First-principles data

r²SCAN predicts that H interstitial near the amorphous HfO2/amorphous In3GaZn2O8 interface (inside the amorphous HfO2 film, 5.6 Å off interface 2, +1 state bonded to 1 hafnium and 1 oxygen, -1 state bonded to 2 hafnium) (remark: one site in one model; one charge is only metastable; the same calculation in HSE06 missed its lab check) has a (+1/-1) charge transition level above the VBM of amorphous In3GaZn2O8 of 2.51 eV.
TASK gives O vacancy near the amorphous Al2O3/amorphous In3GaZn2O8 interface (at a depth of 5.2 Å in amorphous Al2O3 from interface 1, 4-fold coordinated by Al) (remark: one site in one model; one charge is only metastable; a nearby site is lower; a lower state of another sort isn't counted; a lower structure may be missing; the same calculation in HSE06 missed its lab check) a (+2/+1) charge transition level above the VBM of amorphous In3GaZn2O8 of 3.00 eV and a (+2/0) charge transition level above the VBM of amorphous In3GaZn2O8 of 2.81 eV.